Computed values

| compound | space group | system | theory | remark | substitution energy [eV] |
|---|---|---|---|---|---|
| Hf5Ge3 | P63/mcm | substitutional magnesium on the hafnium site (Mg_{Hf}) (15-fold site), 1/20 substitution | hybrid DFT (HSE06) | - | 1.17 |
| In3P2Sb | Cm | Zn substituting for In (site 6 of 6), 1 in 18 | DFT (r2SCAN) | doubtful | 0.18 |